Relaxed structures from a DFT study of the ligand transfer F* + Hhfac → hfac* + HF, which hands hfac to the added Al atom (originally bonded to 5 F) on α-AlF3(01-12) with one added AlF3 unit

They can include metastable forms and reference structures, such as a clean host or a free molecule. Learned potentials proposed many of the starting structures, and made any amorphous part.

A slab (Al49C5F153H2O2), relaxed in r2SCAN+rVV10 with the first 56 atoms held:
211
Lattice="13.872 0 0 0.5614 13.8607 0 0 0 27.5" pbc="T T F"
F 6.68 0.451 6
F 13.616 0.451 6.001
F 3.353 3.916 6
F 10.285 3.914 6.001
F 6.958 7.379 6.001
F 13.898 7.383 6
F 3.633 10.847 6
F 10.57 10.849 6
F 1.965 0.369 7.363
F 8.901 0.369 7.363
F 3.991 1.794 7.396
F 10.927 1.794 7.397
F 5.574 3.834 7.363
F 12.509 3.834 7.362
F 0.663 5.26 7.395
F 7.6 5.259 7.396
F 2.246 7.3 7.363
F 9.181 7.299 7.362
F 4.272 8.725 7.396
F 11.207 8.725 7.395
F 5.854 10.765 7.363
F 12.791 10.765 7.363
F 0.944 12.19 7.396
F 7.88 12.19 7.396
Al 0.153 0.141 7.579
Al 7.089 0.141 7.579
Al 3.762 3.606 7.579
Al 10.697 3.606 7.58
Al 0.434 7.072 7.579
Al 7.37 7.071 7.579
Al 4.042 10.536 7.579
Al 10.978 10.537 7.579
Al 3.605 0.18 7.966
Al 10.541 0.18 7.967
Al 0.277 3.646 7.966
Al 7.214 3.645 7.967
Al 3.886 7.111 7.966
Al 10.822 7.111 7.965
Al 0.559 10.576 7.966
Al 7.494 10.576 7.966
F 6.93 1.913 8.076
F 13.866 1.913 8.076
F 2.002 3.298 8.083
F 8.938 3.297 8.086
F 3.603 5.378 8.076
F 10.539 5.378 8.075
F 5.611 6.763 8.085
F 12.546 6.763 8.082
F 7.211 8.843 8.075
F 14.147 8.843 8.077
F 2.283 10.227 8.084
F 9.219 10.228 8.083
F 3.883 12.308 8.076
F 10.819 12.308 8.077
F 5.891 13.693 8.084
F 12.827 13.693 8.084
F 11.033 3.353 9.424
F 7.745 6.805 9.426
F 4.422 10.247 9.414
F 11.349 10.278 9.43
F 8.041 13.734 9.424
F 1.08 13.77 9.448
F 4.106 3.343 9.451
F 0.79 6.86 9.454
F 3.292 0.62 9.603
F 10.247 0.604 9.624
F 13.866 4.045 9.598
F 6.945 4.064 9.625
F 3.573 7.529 9.614
F 10.526 7.54 9.619
F 14.108 10.939 9.621
F 7.176 10.997 9.616
F 5.473 0.589 10.848
F 4.563 12.383 10.83
F 12.401 0.62 10.942
F 7.645 2.01 10.907
F 4.288 5.461 10.885
F 11.201 5.495 10.902
F 5.732 7.523 10.875
F 7.87 8.945 10.896
F 2.404 10.967 10.867
F 9.334 11.005 10.883
F 11.494 12.42 10.896
F 0.685 2.006 11.012
F 2.132 4.043 11.02
F 9.07 4.092 10.975
F 12.668 7.579 10.977
F 0.948 8.93 11.023
Al 7.221 0.276 11.142
Al 7.477 7.2 11.143
Al 4.152 10.652 11.124
Al 11.088 10.683 11.148
Al 0.282 0.256 11.208
Al 3.904 3.721 11.203
Al 10.811 3.747 11.154
Al 0.548 7.198 11.23
Al 3.757 0.253 11.302
Al 0.378 3.756 11.312
Al 4.019 7.186 11.34
Al 10.686 0.29 11.37
Al 7.356 3.737 11.38
Al 10.947 7.23 11.362
Al 0.683 10.669 11.362
Al 7.624 10.676 11.351
F 12.505 3.368 11.496
F 13.963 5.51 11.492
F 3.514 2.001 11.642
F 10.396 2.05 11.632
F 5.632 3.356 11.569
F 7.082 5.503 11.628
F 2.284 6.839 11.605
F 9.188 6.891 11.607
F 3.776 8.955 11.617
F 10.67 8.993 11.617
F 5.87 10.348 11.613
F 12.795 10.35 11.636
F 7.377 12.439 11.621
F 14.293 12.412 11.551
F 2.584 13.764 11.583
F 9.49 13.805 11.624
F 6.887 0.737 12.89
F 3.808 4.183 12.938
F 10.673 4.21 12.935
F 7.163 7.657 12.891
F 3.84 11.117 12.869
F 10.766 11.16 12.889
F 0.029 0.505 12.97
F 0.451 3.73 13.048
F 0.335 7.43 13.027
F 4.785 13.735 12.991
F 11.061 0.012 13.093
F 7.694 3.48 13.124
F 4.431 6.941 13.064
F 11.269 6.974 13.088
F 8.003 10.403 13.08
F 1.081 10.521 13.085
F 2.197 0.626 14.242
F 4.357 2.029 14.295
F 9.051 0.643 14.418
F 11.223 2.169 14.403
F 2.409 7.554 14.418
F 11.447 9.118 14.442
F 5.973 11.026 14.398
F 8.134 12.539 14.427
Al 7.315 0.416 14.534
F 2.244 3.308 14.499
F 7.851 5.606 14.469
Al 7.55 7.338 14.543
F 9.284 7.607 14.48
F 4.529 9.045 14.502
Al 4.237 10.786 14.513
Al 11.166 10.851 14.54
F 12.909 11.115 14.468
Al 10.917 3.893 14.62
F 5.724 4.063 14.627
F 1.276 12.519 14.638
Al 3.916 0.337 14.721
Al 0.434 0.399 14.735
F 13.878 2.109 14.726
Al 3.977 3.765 14.689
Al 0.542 3.772 14.842
F 0.923 5.493 14.777
Al 0.678 7.296 14.821
Al 10.836 0.42 14.92
Al 4.125 7.251 14.867
Al 11.057 7.359 14.916
Al 0.797 10.795 14.92
Al 7.738 10.788 14.909
Al 7.486 3.85 14.99
F 12.634 4.141 15.031
F 0.427 9.05 14.96
F 5.667 0.063 15.127
F 9.287 3.522 15.111
F 3.743 5.492 15.089
F 10.682 5.565 15.125
F 5.919 6.988 15.119
F 12.811 7.01 15.053
F 7.394 8.991 15.139
F 2.622 10.46 15.101
F 9.533 10.502 15.117
F 4.124 12.456 15.128
F 12.599 0.061 15.157
F 7.18 2.033 15.195
F 11.014 12.486 15.168
F 1.079 0.824 16.411
F 3.503 0.854 16.375
F 3.616 3.275 16.415
F 10.512 0.885 16.488
F 3.866 7.623 16.519
F 10.842 7.762 16.525
F 7.408 11.208 16.487
F 1.046 3.396 16.551
F 7.329 4.264 16.594
O 1.067 7.265 16.648
F 0.527 11.011 16.569
Al 2.296 2.099 16.961
H 2.98 8.609 17.214
F 12.967 5.597 17.324
O 2.749 9.481 17.672
C 0.516 7.464 17.764
C 13.471 6.348 18.308
C 1.687 9.535 18.387
F 2.332 2.055 18.591
C 0.716 8.568 18.585
F 2.282 11.813 18.651
F 12.47 6.822 19.042
F 0.354 5.55 19.082
C 1.634 10.814 19.232
H 13.906 8.717 19.409
F 14.253 11.182 19.48
F 2.233 10.55 20.41

A slab (Al49C5F153H2O2), relaxed in r2SCAN+rVV10 with the first 56 atoms held:
211
Lattice="13.872 0 0 0.5614 13.8607 0 0 0 27.5" pbc="T T F"
F 6.68 0.451 6
F 13.616 0.451 6.001
F 3.353 3.916 6
F 10.285 3.914 6.001
F 6.958 7.379 6.001
F 13.898 7.383 6
F 3.633 10.847 6
F 10.57 10.849 6
F 1.965 0.369 7.363
F 8.901 0.369 7.363
F 3.991 1.794 7.396
F 10.927 1.794 7.397
F 5.574 3.834 7.363
F 12.509 3.834 7.362
F 0.663 5.26 7.395
F 7.6 5.259 7.396
F 2.246 7.3 7.363
F 9.181 7.299 7.362
F 4.272 8.725 7.396
F 11.207 8.725 7.395
F 5.854 10.765 7.363
F 12.791 10.765 7.363
F 0.944 12.19 7.396
F 7.88 12.19 7.396
Al 0.153 0.141 7.579
Al 7.089 0.141 7.579
Al 3.762 3.606 7.579
Al 10.697 3.606 7.58
Al 0.434 7.072 7.579
Al 7.37 7.071 7.579
Al 4.042 10.536 7.579
Al 10.978 10.537 7.579
Al 3.605 0.18 7.966
Al 10.541 0.18 7.967
Al 0.277 3.646 7.966
Al 7.214 3.645 7.967
Al 3.886 7.111 7.966
Al 10.822 7.111 7.965
Al 0.559 10.576 7.966
Al 7.494 10.576 7.966
F 6.93 1.913 8.076
F 13.866 1.913 8.076
F 2.002 3.298 8.083
F 8.938 3.297 8.086
F 3.603 5.378 8.076
F 10.539 5.378 8.075
F 5.611 6.763 8.085
F 12.546 6.763 8.082
F 7.211 8.843 8.075
F 14.147 8.843 8.077
F 2.283 10.227 8.084
F 9.219 10.228 8.083
F 3.883 12.308 8.076
F 10.819 12.308 8.077
F 5.891 13.693 8.084
F 12.827 13.693 8.084
F 11.028 3.349 9.42
F 7.738 6.807 9.427
F 4.425 10.249 9.414
F 11.347 10.276 9.433
F 8.043 13.734 9.424
F 1.081 13.764 9.447
F 4.102 3.347 9.454
F 0.785 6.852 9.452
F 3.295 0.623 9.602
F 10.249 0.598 9.626
F 6.952 4.065 9.625
F 13.876 4.059 9.597
F 3.581 7.524 9.618
F 10.518 7.545 9.612
F 7.184 10.996 9.618
F 14.107 10.952 9.619
F 5.479 0.592 10.849
F 4.568 12.387 10.825
F 12.403 0.609 10.939
F 7.651 2.009 10.907
F 4.288 5.464 10.891
F 11.198 5.49 10.894
F 5.731 7.527 10.897
F 7.871 8.944 10.901
F 2.407 10.97 10.862
F 9.34 11.002 10.899
F 11.496 12.41 10.906
F 0.689 2.007 10.992
F 2.133 4.046 11.039
F 9.074 4.089 10.986
F 12.66 7.569 10.978
F 0.944 8.93 10.99
Al 7.224 0.275 11.143
Al 10.814 3.738 11.15
Al 7.471 7.198 11.146
Al 4.155 10.655 11.124
Al 0.287 0.255 11.205
Al 3.907 3.724 11.21
Al 0.546 7.2 11.225
Al 11.093 10.676 11.155
Al 3.761 0.256 11.301
Al 0.38 3.754 11.311
Al 10.937 7.224 11.342
Al 10.689 0.283 11.371
Al 7.356 3.735 11.381
Al 4.015 7.188 11.358
Al 0.689 10.666 11.354
Al 7.626 10.675 11.356
F 12.507 3.36 11.473
F 13.965 5.511 11.511
F 3.516 2.003 11.643
F 10.401 2.043 11.635
F 5.635 3.35 11.564
F 7.08 5.501 11.629
F 2.277 6.842 11.603
F 9.184 6.882 11.591
F 3.77 8.961 11.614
F 10.671 8.985 11.617
F 5.873 10.349 11.616
F 12.802 10.342 11.633
F 7.379 12.439 11.622
F 14.303 12.408 11.567
F 2.588 13.765 11.582
F 9.494 13.8 11.624
F 6.901 0.735 12.893
F 3.828 4.187 12.945
F 10.703 4.199 12.934
F 7.197 7.654 12.903
F 3.846 11.132 12.864
F 10.788 11.125 12.909
F 0.033 0.533 12.957
F 0.421 3.705 13.049
F 0.328 7.474 13.014
F 4.796 13.742 12.988
F 7.688 3.477 13.125
F 4.406 6.939 13.079
F 11.209 6.968 13.077
F 8.009 10.402 13.084
F 1.093 10.476 13.074
F 11.625 13.852 13.094
F 2.209 0.641 14.233
F 4.363 2.038 14.302
F 9.065 0.631 14.437
F 11.247 2.143 14.383
F 2.376 7.549 14.438
F 4.551 9.05 14.422
F 5.987 11.042 14.412
F 8.149 12.535 14.431
Al 7.327 0.412 14.538
F 2.245 3.322 14.488
F 7.854 5.602 14.46
F 11.438 9.081 14.511
Al 4.252 10.78 14.506
F 12.926 11.083 14.476
F 1.304 12.516 14.541
Al 10.928 3.855 14.616
Al 7.528 7.331 14.565
F 9.28 7.595 14.614
Al 11.185 10.834 14.567
Al 3.926 0.342 14.719
Al 0.451 0.391 14.72
F 13.881 2.099 14.739
Al 3.979 3.781 14.7
F 5.73 4.066 14.655
F 0.908 5.488 14.744
Al 0.546 3.765 14.842
Al 0.654 7.298 14.811
Al 10.858 0.399 14.921
Al 4.103 7.284 14.911
Al 11.051 7.3 14.883
Al 0.84 10.798 14.896
Al 7.745 10.789 14.915
Al 7.493 3.845 14.99
F 12.788 6.946 14.961
F 0.431 9.056 15.007
F 12.621 0.03 15.142
F 5.677 0.061 15.124
F 9.296 3.489 15.09
F 12.631 4.125 15.078
F 3.742 5.504 15.108
F 10.664 5.53 15.115
F 5.912 6.982 15.131
F 7.386 8.995 15.136
F 2.647 10.445 15.106
F 9.544 10.49 15.126
F 4.127 12.459 15.114
F 7.187 2.029 15.198
F 11.034 12.47 15.184
F 1.092 0.804 16.402
F 3.513 0.849 16.375
F 3.611 3.269 16.416
F 10.556 0.888 16.486
F 1.047 3.386 16.548
F 3.839 7.75 16.5
F 0.63 11.128 16.532
F 7.444 11.202 16.5
F 7.379 4.266 16.596
F 11.004 7.62 16.562
O 0.776 7.15 16.653
Al 2.3 2.09 16.961
H 12.177 8.521 17.08
O 12.474 9.436 17.354
F 2.537 5.672 17.85
C 1.076 7.552 17.798
C 13.487 9.57 18.15
F 12.64 11.779 18.377
C 0.637 8.703 18.466
F 2.329 2.043 18.589
C 2.009 6.621 18.611
C 13.359 10.851 18.989
F 2.979 7.297 19.222
H 1.208 8.97 19.347
F 0.672 11.351 19.322
F 1.257 6.026 19.558
F 12.718 10.51 20.127

A slab (Al49C5F152HO2), relaxed in r2SCAN+rVV10 with the first 56 atoms held:
209
Lattice="13.872 0 0 0.5614 13.8607 0 0 0 27.5" pbc="T T F"
F 6.68 0.451 6
F 13.616 0.451 6.001
F 3.353 3.916 6
F 10.285 3.914 6.001
F 6.958 7.379 6.001
F 13.898 7.383 6
F 3.633 10.847 6
F 10.57 10.849 6
F 1.965 0.369 7.363
F 8.901 0.369 7.363
F 3.991 1.794 7.396
F 10.927 1.794 7.397
F 5.574 3.834 7.363
F 12.509 3.834 7.362
F 0.663 5.26 7.395
F 7.6 5.259 7.396
F 2.246 7.3 7.363
F 9.181 7.299 7.362
F 4.272 8.725 7.396
F 11.207 8.725 7.395
F 5.854 10.765 7.363
F 12.791 10.765 7.363
F 0.944 12.19 7.396
F 7.88 12.19 7.396
Al 0.153 0.141 7.579
Al 7.089 0.141 7.579
Al 3.762 3.606 7.579
Al 10.697 3.606 7.58
Al 0.434 7.072 7.579
Al 7.37 7.071 7.579
Al 4.042 10.536 7.579
Al 10.978 10.537 7.579
Al 3.605 0.18 7.966
Al 10.541 0.18 7.967
Al 0.277 3.646 7.966
Al 7.214 3.645 7.967
Al 3.886 7.111 7.966
Al 10.822 7.111 7.965
Al 0.559 10.576 7.966
Al 7.494 10.576 7.966
F 6.93 1.913 8.076
F 13.866 1.913 8.076
F 2.002 3.298 8.083
F 8.938 3.297 8.086
F 3.603 5.378 8.076
F 10.539 5.378 8.075
F 5.611 6.763 8.085
F 12.546 6.763 8.082
F 7.211 8.843 8.075
F 14.147 8.843 8.077
F 2.283 10.227 8.084
F 9.219 10.228 8.083
F 3.883 12.308 8.076
F 10.819 12.308 8.077
F 5.891 13.693 8.084
F 12.827 13.693 8.084
F 4.1 3.344 9.445
F 11.039 3.353 9.429
F 0.811 6.842 9.408
F 7.744 6.804 9.424
F 4.416 10.245 9.414
F 11.351 10.276 9.432
F 8.033 13.75 9.45
F 1.076 13.784 9.463
F 3.287 0.636 9.591
F 10.26 0.6 9.627
F 13.875 4.016 9.611
F 6.949 4.052 9.627
F 3.557 7.534 9.609
F 10.501 7.536 9.613
F 7.187 10.991 9.62
F 14.12 10.952 9.627
F 4.556 12.384 10.799
F 5.483 0.598 10.876
F 12.408 0.617 10.948
F 4.264 5.468 10.856
F 11.201 5.49 10.904
F 5.723 7.52 10.862
F 12.656 7.585 10.889
F 7.872 8.941 10.896
F 2.403 10.967 10.891
F 9.343 10.998 10.901
F 11.516 12.412 10.901
F 7.647 2.008 10.952
F 2.115 4.053 11.047
F 9.075 4.092 10.975
F 0.948 8.933 10.973
F 0.683 2.022 11.097
Al 0.534 7.211 11.132
Al 7.47 7.2 11.14
Al 4.157 10.654 11.127
Al 0.28 0.255 11.228
Al 7.23 0.27 11.201
Al 3.901 3.727 11.188
Al 10.81 3.74 11.16
Al 11.096 10.681 11.152
Al 3.757 0.258 11.27
Al 4.008 7.189 11.335
Al 10.942 7.226 11.347
Al 10.692 0.282 11.379
Al 7.358 3.737 11.386
Al 0.368 3.774 11.35
F 13.945 5.538 11.448
Al 0.69 10.664 11.383
Al 7.627 10.67 11.364
F 12.507 3.372 11.519
F 3.507 2.009 11.618
F 10.404 2.045 11.637
F 5.628 3.37 11.572
F 7.079 5.504 11.617
F 2.249 6.856 11.593
F 9.189 6.889 11.611
F 3.766 8.956 11.607
F 10.682 8.986 11.62
F 5.87 10.344 11.611
F 12.807 10.334 11.636
F 7.375 12.426 11.629
F 14.306 12.401 11.592
F 2.581 13.77 11.573
F 9.512 13.784 11.624
F 3.787 4.214 12.905
F 14.095 7.487 12.931
F 7.139 7.649 12.881
F 3.854 11.119 12.868
F 10.8 11.155 12.897
F 4.769 13.717 12.933
F 13.877 0.505 12.987
F 6.964 0.681 12.965
F 10.69 4.196 12.953
F 4.399 6.922 13.047
F 11.079 0.016 13.106
F 7.726 3.521 13.121
F 0.384 3.905 13.123
F 11.325 6.962 13.066
F 1.069 10.426 13.123
F 7.994 10.378 13.09
F 2.175 0.646 14.201
F 4.321 2.055 14.205
F 2.336 7.483 14.34
F 11.243 2.171 14.43
F 9.285 7.602 14.366
F 4.503 9.035 14.385
F 11.473 9.093 14.405
F 8.148 12.496 14.433
F 9.081 0.642 14.459
F 2.223 3.404 14.496
F 7.865 5.617 14.512
Al 7.542 7.343 14.533
Al 4.243 10.774 14.52
Al 11.194 10.833 14.548
F 5.98 11 14.476
F 12.945 11.036 14.498
Al 3.913 0.333 14.624
Al 3.992 3.793 14.633
Al 10.918 3.884 14.643
F 5.727 4.102 14.561
Al 0.614 7.314 14.606
F 1.285 12.508 14.614
Al 0.446 0.391 14.739
Al 7.345 0.376 14.693
F 13.932 2.127 14.738
Al 10.845 0.411 14.941
Al 0.542 3.801 14.919
Al 4.105 7.274 14.87
Al 11.027 7.368 14.883
Al 7.765 10.775 14.939
F 5.618 0.056 15.031
Al 7.475 3.86 14.978
F 0.88 5.579 15.042
Al 0.836 10.778 14.992
F 7.139 2.08 15.132
F 9.29 3.534 15.149
F 3.739 5.502 15.069
F 10.702 5.572 15.096
F 5.907 7.001 15.096
F 12.823 7.035 15.105
F 2.643 10.448 15.148
F 9.571 10.474 15.111
F 4.094 12.465 15.061
F 12.623 0.078 15.184
F 12.634 4.125 15.164
F 0.526 8.959 15.161
F 7.426 8.973 15.157
F 11.064 12.469 15.174
F 3.519 0.865 16.246
F 3.67 3.277 16.345
F 3.758 7.706 16.442
F 1.126 0.836 16.451
F 10.552 0.873 16.52
F 10.73 7.768 16.472
F 7.493 11.147 16.535
F 7.564 0.05 16.637
F 1.121 3.353 16.623
F 7.267 4.234 16.592
F 0.538 11.079 16.599
Al 2.397 2.068 16.921
C 7.331 0.661 17.941
F 7.986 1.795 17.911
O 5.688 13.644 17.945
C 5.78 0.766 18.202
O 2.946 1.965 18.562
C 5.358 2.011 18.812
F 8.463 13.684 18.771
F 3.188 4.634 18.946
C 4.087 2.464 18.986
H 6.138 2.67 19.165
C 3.862 3.776 19.737
F 4.991 4.37 20.122
F 3.111 3.554 20.824
